Calculated properties

PBEsol, with HSE06's band energies run on magnesium germanium diphosphide (I-42d, tetragonal) finished: weighted hole mobility, the mobility times the density-of-states mass to the power 3/2 = 91 cm²/(V s), hole mobility in the basal plane, where the crystal is tetragonal, trigonal or hexagonal = 250 cm²/(V s)
PBEsol, with HSE06's band energies run on beta-cadmium indium selenide (I-4, tetragonal) finished: weighted hole mobility, the mobility times the density-of-states mass to the power 3/2 = 25 cm²/(V s), hole mobility in the basal plane, where the crystal is tetragonal, trigonal or hexagonal = 59 cm²/(V s)
PBEsol, with HSE06's band energies run on SbSe2 (C2/m) (remark: not converged) finished: weighted hole mobility, the mobility times the density-of-states mass to the power 3/2 = 90 cm²/(V s)
PBEsol, with HSE06's band energies run on AgCd2AlSe4 (I-42m, tetragonal) finished: weighted hole mobility, the mobility times the density-of-states mass to the power 3/2 = 61 cm²/(V s), hole mobility in the basal plane, where the crystal is tetragonal, trigonal or hexagonal = 27 cm²/(V s)
PBEsol, with HSE06's band energies run on CdAlSbTe (R3m, rhombohedral) finished: weighted hole mobility, the mobility times the density-of-states mass to the power 3/2 = 71 cm²/(V s), hole mobility in the basal plane, where the crystal is tetragonal, trigonal or hexagonal = 430 cm²/(V s)
PBEsol, with HSE06's band energies run on AgMg2AlTe4 (I-42m, tetragonal) finished: weighted hole mobility, the mobility times the density-of-states mass to the power 3/2 = 48 cm²/(V s), hole mobility in the basal plane, where the crystal is tetragonal, trigonal or hexagonal = 62 cm²/(V s)
PBEsol, with HSE06's band energies run on AlTe (P63/mmc) finished: weighted hole mobility, the mobility times the density-of-states mass to the power 3/2 = 73 cm²/(V s), hole mobility in the basal plane, where the crystal is tetragonal, trigonal or hexagonal = 88 cm²/(V s)
PBEsol, with HSE06's band energies run on rubidium niobate (P4mm, tetragonal) finished: weighted hole mobility, the mobility times the density-of-states mass to the power 3/2 = 35 cm²/(V s), hole mobility in the basal plane, where the crystal is tetragonal, trigonal or hexagonal = 7 cm²/(V s)
PBEsol, with HSE06's band energies run on MgGa2SnN4 (I-42m) finished: weighted hole mobility, the mobility times the density-of-states mass to the power 3/2 = 200 cm²/(V s), hole mobility in the basal plane, where the crystal is tetragonal, trigonal or hexagonal = 57 cm²/(V s)
PBEsol, with HSE06's band energies run on CsErO2 (P63/mmc) finished: weighted hole mobility, the mobility times the density-of-states mass to the power 3/2 = 20 cm²/(V s), hole mobility in the basal plane, where the crystal is tetragonal, trigonal or hexagonal = 6 cm²/(V s)
PBEsol, with HSE06's band energies run on indium(II) sulfide (P6_3/mmc, hexagonal) finished: weighted hole mobility, the mobility times the density-of-states mass to the power 3/2 = 63 cm²/(V s), hole mobility in the basal plane, where the crystal is tetragonal, trigonal or hexagonal = 26 cm²/(V s)
PBEsol, with HSE06's band energies run on CdI2-type hafnium(IV) sulfide finished: weighted hole mobility, the mobility times the density-of-states mass to the power 3/2 = 55 cm²/(V s), hole mobility in the basal plane, where the crystal is tetragonal, trigonal or hexagonal = 16 cm²/(V s)
PBEsol, with HSE06's band energies run on MgGeAs2 (I-42d) finished: weighted hole mobility, the mobility times the density-of-states mass to the power 3/2 = 110 cm²/(V s), hole mobility in the basal plane, where the crystal is tetragonal, trigonal or hexagonal = 400 cm²/(V s)
PBEsol, with HSE06's band energies run on Mg2SnSiN4 (I-42m, tetragonal) finished: weighted hole mobility, the mobility times the density-of-states mass to the power 3/2 = 200 cm²/(V s), hole mobility in the basal plane, where the crystal is tetragonal, trigonal or hexagonal = 35 cm²/(V s)